First-principles data

* amorphous In-Ga-Zn oxide (In:Ga:Zn = 1:3:6), O atom (bonded to 4 Zn; 3.72 Å from the defect) at an O vacancy holding two H (charge +2; as one H on metal and a hydroxyl; the missing O was bonded to 2 Ga and 1 Zn; nearest metals Ga at 1.8 Å, Ga at 1.9 Å, Zn at 2.6 Å, Zn at 3.2 Å and Ga at 3.4 Å): r²SCAN (remark: such values missed their lab check; a learned potential made the glass) ¹⁷O quadrupolar coupling constant C_Q 1.35 MHz, asymmetry parameter of the nuclear quadrupole interaction 0.74
* Zn2SnO4 (P4122) with Hf replacing 12.5% of the Sn atoms, i.e. 1.5×10²¹ Hf atoms per cm³, periodic charge-neutral doping, pristine r2SCAN lattice constants, SOC not included: LAK on r2SCAN geometries (remark: not checked against measurements) root-mean-square matrix element for electron scattering by dopants, multiplied by the cell volume, at wavevector transfer 0.81 Å⁻¹ and 1.69 eV from the band edge 43 eV Å³
* the aqueous equilibrium [Cd(C2O4)(H2O)4] ⇌ [Cd(C2O4)(OH)(H2O)2]⁻ + H2O + H⁺, ligand, in any protonation state: oxalate: ωB97M-V/C-PCM//B3LYP-D4 with no outer waters and a literature proton hydration energy (remark: the same calculation in ωB97M-V/SMD missed its lab check) −log₁₀ Ka (T = 25 °C) 9.4
* reaction Rh(MeCp)(chd)* → Rh(chd)* + (MeCp)* on Rh(111) precovered with 10.2 H per nm², 1.57 nm² cell, chd: 1,3-cyclohexadiene: RPBE//rev-vdW-DF2 (remark: the path may rise further; only an estimate, as no saddle converged; the reactant is unbound in this method, so this means little) activation energy from the adsorbed reactant 0.97 eV
* aqueous cleavage of the Ge-Ge bond of GeH3-GeH3 (a cluster model of germanium) by NH2O⁻, direct reaction in 1 M etchant without forming an adduct, 3 extra explicit solvent waters: r2SCAN-D4/SMD//B3LYP-D4 (remark: this method missed its lab check; the vibrations don't confirm a saddle) free energy ΔG at 25 °C of the first activated complex, in which Ge-O forms as Ge-Ge breaks, taking the separated reactants as zero 92.5 kJ/mol
* Si–O bond cleavage in SiF3-OSiH3 (a cluster model of SiO2) by F⁻ in aqueous solution, with 6 extra explicit water molecules and 1 M etchant, via an associative route: r2SCAN-D4/SMD//B3LYP-D4 (remark: this method missed its lab check; in ωB97M-V/SMD it lies below a neighboring minimum, so is no barrier from that side) G(TS3, H transfer) − G(isolated reactants) at 25 °C -30.9 kJ/mol, G(TS4) − G(separated reactants) for H transfer at 25 °C -28.2 kJ/mol
* a single In adatom at a close-packed step of Au(100): transition-state theory on PBEsol with r2SCAN+rVV10's prefactor (remark: the same calculation in r2SCAN+rVV10 missed its lab check on barriers) rate constant k(25 °C) per path for descent of the step by hopping 1900 s⁻¹, rate constant k(100 °C) per path for descent of the step by hopping 130000 s⁻¹, rate constant k(250 °C) per path for descent of the step by hopping 1.6e+07 s⁻¹, rate constant k(400 °C) per path for descent of the step by hopping 2.3e+08 s⁻¹
* corundum (Al2O3), defect pair of aluminum-site zinc and aluminum-site magnesium (ZnAl–MgAl), charge -1, spin 1/2, about C1 symmetry, nucleus: Mg with 6 O at 1.93 to 2.09 Å, part of the defect, 1.98 Å from the atom with the most spin: r2SCAN on HSE06 geometries (remark: HSE06, which gave the structure, may spread the hole too far; the sign means little, as η is near 1) CQ(²⁵Mg) 3.90 MHz